- NiSi (Pnma, orthorhombic), substitutional Nb impurity at the Ni site (NbNi): r2SCAN Bader charge of Nb 0.86 e, magnetic moment of Nb 0 μB, relaxation volume 11.6 Å³, shortest Nb-Si distance 2.42 Å, shortest Nb-Ni distance 2.66 Å